Simulation summary

[r2SCAN+rVV10] RbPbLaCl6 [P-31c]: modulus of rigidity = 4.3 GPa, Young's modulus E = 11.7 GPa, Poisson ratio = 0.37, mass density = 3.38 g/cm³, inverse volume compressibility = 12.4 GPa, Ranganathan–Ostoja-Starzewski anisotropy index = 2.6
[r2SCAN+U] Sr2FeNbO6 (strontium iron niobate) [P4/mmm]: total magnetic moment per atom = 0.00 Bohr magnetons per atom
[r²SCAN] Fe5Pt [Cmmm]: average Bader volume of Fe = 11.4 Å³, average Bader volume of Pt = 18.4 Å³
[r²SCAN] CsZr2(AsO4)3 [R-3c]: in-plane (ab) electron effective mass = 7.0 m₀, electron effective mass along [001] = 4.3 m₀
[r2SCAN+rVV10] Rb2PbHBr5 [Cmc2_1]: occupied H 1s band center relative to the valence band maximum = -5.82 eV, n(Br 4p) per atom summed over filled states = 5.5, occupied Br 4p band center relative to the valence band maximum = -1.59 eV
[r²SCAN] La2NiAu2 [C2/m] (remark: metallic, and in good metals electrons carry most of the heat): Pugh ratio (K/G) = 3.74, compressional wave velocity = 3.20 km/s, S-wave velocity V_S = 1.42 km/s, average elastic wave velocity v_m = 1.60 km/s, Debye temperature (Θ_D) = 165 K, lower limit of lattice thermal conductivity = 0.40 W/mK
[r²SCAN] Ba3Au4Zn2In2 [P-3m1]: unscreened plasma frequency = 3.64 eV, rms band velocity at the Fermi level = 5.09 ×10⁵ m/s, ρλ = 22.3 ×10⁻¹⁶ Ω m², smallest principal plasma frequency = 2.21 eV, largest principal plasma frequency = 4.18 eV, resistivity–mean free path product along the best axis = 18.2 ×10⁻¹⁶ Ω m²
[r²SCAN] Y3RuPt2InSn2 [Amm2]: enthalpy of formation = -0.98 eV/atom
[r²SCAN] Fe2Ni5Ir2 [C2/m]: total magnetic moment per atom = 1.20 Bohr magnetons per atom
[r²SCAN] Nb2Ru3Pd3 [Pmmm], 99Ru Mössbauer spectrum: ⟨δ⟩ relative to Ru metal = -0.10 mm/s
[r²SCAN] rocksalt cadmium sulphide: modulus of rigidity = 38.7 GPa, Young's modulus E = 100 GPa, Poisson ratio = 0.30, mass density = 5.92 g/cm³, inverse volume compressibility = 82.5 GPa, Ranganathan–Ostoja-Starzewski anisotropy index = 0.01; vs experimental value: CdS (P63mc): density 4.87 g/cm³; CdS (hexagonal, P63mc): shear modulus 15 GPa (293 K, polycrystal average from single-crystal data), Young's modulus 42 GPa (293 K, polycrystal average from single-crystal data), Poisson's ratio 0.38 (293 K, polycrystal average from single-crystal data); CdS (wurtzite, P63mc): bulk modulus 62 GPa (298 K)
[r2SCAN shifted to the HSE06 gap] CuZnGaSe3 [Cm]: refractive index along the b axis at 589 nm = 2.82, 589 nm refractive index along an indicatrix axis inclined at 53° to a = 3.00, RI at 589 nm (28° from the c axis) = 3.06
[r2SCAN+rVV10] InZr4Te8 [R-3m]: interband imaginary permittivity ε″ at 3 eV = 7.1, interband imaginary permittivity ε″ at 5 eV = 9.6
[r2SCAN+rVV10] Ba2MnPuSe5 [Cmc2_1]: Bader partial charge averaged over Ba sites = 1.45 e, Bader partial charge averaged over Mn sites = 1.09 e, Bader partial charge averaged over Pu sites = 1.78 e, Bader partial charge averaged over Se sites = -1.16 e
[r2SCAN+rVV10] CaSn2GeTe4 [P2/m]: n(Sn 5s) per atom summed over filled states = 1.9, occupied Sn 5s band center relative to the valence band maximum = -6.29 eV, n(Sn 5p) per atom summed over filled states = 1.9, n(Ge 4s) per atom summed over filled states = 1.9, occupied Ge 4s band center relative to the valence band maximum = -7.73 eV, n(Ge 4p) per atom summed over filled states = 2.1
[r2SCAN+rVV10] Th4GeAsSe2 [P2/m]: L* value = 59, CIELAB a* (+ red, − green) = 2, colour coordinate b* = -1, C*_ab = 3